Relaxed structures from a DFT study of MeCpH adsorbed on Si-terminated HfSi(210) (axes b < c < a)

They can include metastable forms and reference structures, such as a clean host or a free molecule. Learned potentials proposed many of the starting structures, and made any amorphous part.

A slab (C6H8Hf24Si24), relaxed in rev-vdW-DF2 with the first 20 atoms held:
62
Lattice="11.48 0 0 -4.7718 9.3161 0 0 0 25" pbc="T T F"
Si 0.788 1.233 6
Si 4.815 4.577 6
Si -1.598 5.891 6
Si 2.429 9.235 6
Hf 9.566 1.217 6.156
Hf 3.223 2.393 6.156
Hf 7.18 5.875 6.156
Hf 0.837 7.051 6.156
Hf 6.514 2.595 6.669
Hf 0.172 3.771 6.669
Hf 4.129 7.253 6.669
Hf -2.214 8.428 6.669
Si 4.923 0.411 6.825
Si 8.95 3.754 6.825
Si 2.537 5.069 6.825
Si 6.564 8.412 6.825
Si 2.329 3.303 8.543
Si 7.395 4.618 8.543
Si -0.057 7.961 8.543
Si 5.009 9.276 8.543
Hf 2.302 9.293 8.743
Hf 0.727 1.11 8.765
Hf 4.685 4.613 8.755
Hf -1.648 5.774 8.761
Hf 4.032 1.341 9.238
Hf 1.64 5.985 9.233
Hf 6.792 7.141 9.246
Hf 9.164 2.472 9.287
Si 0.068 3.753 9.349
Si 4.066 7.188 9.335
Si -2.316 8.426 9.346
Si 6.451 2.535 9.407
Hf 2.264 3.342 11.183
Hf 7.344 4.601 11.176
Si 2.529 7.928 11.188
Hf -0.151 8.015 11.168
Hf 4.929 9.194 11.228
Si -0.135 2.107 11.34
Si -2.541 6.777 11.349
Si 4.968 3.329 11.383
Hf 1.593 0.116 11.622
Hf -0.734 4.854 11.584
Hf 4.362 5.907 11.605
Hf 6.808 1.214 11.76
Si 3.994 1.2 12.04
Si 9.095 2.819 12.108
Si 1.657 5.862 12.078
Si 6.638 7.24 12.059
C 8.556 0.469 13.411
H 4.477 8.917 13.529
C 9.041 1.873 13.804
C 7.251 0.314 14.036
H 1.911 8.697 14.029
H 10.045 1.865 14.256
H 7.679 3.508 14.478
C 6.793 1.494 14.585
C 7.946 2.466 14.726
H 5.008 2.628 14.995
H 4.813 0.865 15.163
C 5.51 1.7 15.314
H 8.261 2.469 15.791
H 5.71 1.803 16.396

A slab (C6H8Hf24Si24), relaxed in rev-vdW-DF2 with the first 20 atoms held:
62
Lattice="11.48 0 0 -4.7718 9.3161 0 0 0 25" pbc="T T F"
Si 0.788 1.233 6
Si 4.815 4.577 6
Si -1.598 5.891 6
Si 2.429 9.235 6
Hf 9.566 1.217 6.156
Hf 3.223 2.393 6.156
Hf 7.18 5.875 6.156
Hf 0.837 7.051 6.156
Hf 6.514 2.595 6.669
Hf 0.172 3.771 6.669
Hf 4.129 7.253 6.669
Hf -2.214 8.428 6.669
Si 4.923 0.411 6.825
Si 8.95 3.754 6.825
Si 2.537 5.069 6.825
Si 6.564 8.412 6.825
Si 2.329 3.303 8.543
Si 7.395 4.618 8.543
Si -0.057 7.961 8.543
Si 5.009 9.276 8.543
Hf 4.69 4.621 8.736
Hf 0.738 1.116 8.762
Hf -1.649 5.768 8.765
Hf 2.304 9.264 8.762
Hf 4.028 1.337 9.229
Hf 1.654 5.997 9.231
Hf 6.792 7.137 9.224
Si 6.458 2.528 9.346
Hf 9.184 2.484 9.257
Si 0.077 3.763 9.349
Si -2.311 8.42 9.343
Si 4.081 7.174 9.429
Hf 2.239 3.346 11.181
Si 4.942 3.297 11.221
Hf 7.359 4.548 11.205
Hf -0.138 8.004 11.175
Hf 4.977 9.229 11.185
Si -0.145 2.093 11.369
Si -2.523 6.751 11.367
Si 2.58 7.981 11.356
Hf 1.612 0.113 11.612
Hf 6.748 1.24 11.606
Hf -0.799 4.751 11.625
Hf 4.408 5.879 11.899
Si 1.571 5.867 12.007
Si 6.678 7.293 11.955
Si 4.016 1.209 12.058
Si 9.028 2.561 12.076
H 6.206 3.846 14.077
H 3.55 3.882 14.083
C 4.197 4.754 14.133
C 5.601 4.753 14.106
C 3.758 6.114 14.394
H 7.031 6.439 14.448
H 2.721 6.428 14.496
H 5.623 8.947 14.492
C 4.861 6.932 14.601
C 6.065 6.031 14.769
H 3.867 8.83 14.793
C 4.84 8.364 15.007
H 6.148 5.82 15.865
H 5.035 8.457 16.09

A slab (C6H8Hf24Si24), relaxed in rev-vdW-DF2 with the first 20 atoms held:
62
Lattice="11.48 0 0 -4.7718 9.3161 0 0 0 25" pbc="T T F"
Si 0.788 1.233 6
Si 4.815 4.577 6
Si -1.598 5.891 6
Si 2.429 9.235 6
Hf 9.566 1.217 6.156
Hf 3.223 2.393 6.156
Hf 7.18 5.875 6.156
Hf 0.837 7.051 6.156
Hf 6.514 2.595 6.669
Hf 0.172 3.771 6.669
Hf 4.129 7.253 6.669
Hf -2.214 8.428 6.669
Si 4.923 0.411 6.825
Si 8.95 3.754 6.825
Si 2.537 5.069 6.825
Si 6.564 8.412 6.825
Si 2.329 3.303 8.543
Si 7.395 4.618 8.543
Si -0.057 7.961 8.543
Si 5.009 9.276 8.543
Hf 0.737 1.111 8.76
Hf 4.684 4.619 8.753
Hf -1.647 5.767 8.76
Hf 2.302 9.27 8.763
Hf 4.028 1.342 9.238
Hf 1.645 5.997 9.24
Hf 6.793 7.143 9.234
Hf 9.176 2.487 9.257
Si 0.076 3.759 9.349
Si -2.307 8.42 9.346
Si 6.451 2.533 9.356
Si 4.068 7.18 9.395
Hf 2.231 3.336 11.172
Hf 7.366 4.541 11.196
Hf -0.145 8.002 11.179
Hf 4.978 9.199 11.185
Si 4.94 3.331 11.31
Si -2.527 6.744 11.347
Si -0.153 2.08 11.359
Si 2.565 7.976 11.36
Hf 1.598 0.101 11.617
Hf 6.74 1.244 11.618
Hf -0.804 4.745 11.623
Hf 4.366 5.899 11.767
Si 1.576 5.851 12.044
Si 6.674 7.234 12.005
Si 3.998 1.206 12.064
Si 9.031 2.547 12.078
H 3.872 4.007 14.092
C 4.609 4.771 14.339
C 4.358 6.12 14.479
H 3.368 6.579 14.461
H 6.462 3.512 14.646
C 5.986 4.49 14.723
H 5.94 7.668 14.687
H -2.978 6.522 14.944
C 5.56 6.741 15.145
C 6.573 5.629 15.182
H 8.536 4.875 15.624
C 7.981 5.823 15.622
H 5.276 7.01 16.185
H 8.032 6.263 16.632

A slab (C6H8Hf24Si24), relaxed in rev-vdW-DF2 with the first 20 atoms held:
62
Lattice="11.48 0 0 -4.7718 9.3161 0 0 0 25" pbc="T T F"
Si 0.788 1.233 6
Si 4.815 4.577 6
Si -1.598 5.891 6
Si 2.429 9.235 6
Hf 9.566 1.217 6.156
Hf 3.223 2.393 6.156
Hf 7.18 5.875 6.156
Hf 0.837 7.051 6.156
Hf 6.514 2.595 6.669
Hf 0.172 3.771 6.669
Hf 4.129 7.253 6.669
Hf -2.214 8.428 6.669
Si 4.923 0.411 6.825
Si 8.95 3.754 6.825
Si 2.537 5.069 6.825
Si 6.564 8.412 6.825
Si 2.329 3.303 8.543
Si 7.395 4.618 8.543
Si -0.057 7.961 8.543
Si 5.009 9.276 8.543
Hf 0.738 1.111 8.771
Hf 4.687 4.612 8.753
Hf -1.645 5.762 8.763
Hf 2.301 9.272 8.751
Hf 4.029 1.337 9.248
Hf 9.18 2.486 9.247
Hf 1.644 6 9.225
Hf 6.795 7.143 9.247
Si 4.069 7.185 9.35
Si 6.45 2.526 9.353
Si 0.075 3.765 9.39
Si -2.304 8.414 9.351
Hf 2.246 3.326 11.181
Hf 7.366 4.523 11.178
Hf -0.139 7.986 11.19
Hf 4.993 9.185 11.186
Si -2.533 6.724 11.31
Si 2.576 7.982 11.346
Si -0.15 2.08 11.363
Si 4.95 3.318 11.36
Hf 1.591 0.088 11.622
Hf 6.735 1.237 11.618
Hf 4.372 5.9 11.612
Hf -0.79 4.757 11.774
Si 9.023 2.521 12.043
Si 1.644 5.851 12.002
Si 3.991 1.186 12.073
Si 6.667 7.201 12.069
H -2.655 5.432 14.088
C -1.609 5.618 14.333
H -0.803 3.58 14.471
C -0.629 4.658 14.479
H -1.62 7.859 14.626
H 1.538 5.105 14.701
C -1.074 6.919 14.709
H 2.027 7.865 14.957
C 0.555 5.313 15.149
C 0.198 6.774 15.172
C 1.14 7.837 15.616
H 0.668 8.828 15.593
H 0.608 4.936 16.192
H 1.51 7.647 16.637

A slab (C6H8Hf24Si24), relaxed in rev-vdW-DF2 with the first 20 atoms held:
62
Lattice="11.48 0 0 -4.7718 9.3161 0 0 0 25" pbc="T T F"
Si 0.788 1.233 6
Si 4.815 4.577 6
Si -1.598 5.891 6
Si 2.429 9.235 6
Hf 9.566 1.217 6.156
Hf 3.223 2.393 6.156
Hf 7.18 5.875 6.156
Hf 0.837 7.051 6.156
Hf 6.514 2.595 6.669
Hf 0.172 3.771 6.669
Hf 4.129 7.253 6.669
Hf -2.214 8.428 6.669
Si 4.923 0.411 6.825
Si 8.95 3.754 6.825
Si 2.537 5.069 6.825
Si 6.564 8.412 6.825
Si 2.329 3.303 8.543
Si 7.395 4.618 8.543
Si -0.057 7.961 8.543
Si 5.009 9.276 8.543
Hf 2.302 9.275 8.744
Hf 0.741 1.11 8.759
Hf 4.691 4.607 8.758
Hf -1.647 5.77 8.762
Hf 4.041 1.34 9.226
Hf 9.177 2.479 9.235
Hf 1.641 5.998 9.23
Si 0.074 3.76 9.343
Hf 6.798 7.143 9.258
Si 4.071 7.182 9.348
Si -2.305 8.42 9.348
Si 6.469 2.517 9.426
Hf 2.242 3.345 11.167
Hf 7.372 4.552 11.192
Hf -0.138 8.008 11.195
Si 2.58 7.97 11.248
Hf 4.998 9.195 11.183
Si 4.96 3.332 11.318
Si -0.143 2.09 11.354
Si -2.525 6.744 11.375
Hf 1.582 0.088 11.618
Hf -0.783 4.754 11.619
Hf 4.362 5.9 11.611
Hf 6.705 1.211 11.906
Si 3.937 1.227 11.998
Si 9.055 2.579 11.996
Si 1.625 5.853 12.041
Si 6.651 7.207 12.078
H 8.515 0.279 14.188
C 7.46 0.537 14.235
H 1.716 7.877 14.22
C 1.62 8.961 14.247
C 6.936 1.881 14.431
H 4.206 0.061 14.457
H 7.537 2.785 14.499
C 5.566 1.817 14.639
H 3.677 2.859 14.584
H 5.111 3.915 14.695
C 5.196 0.362 14.822
C 4.684 2.954 15.02
H 5.207 0.17 15.923
H 4.566 2.989 16.118
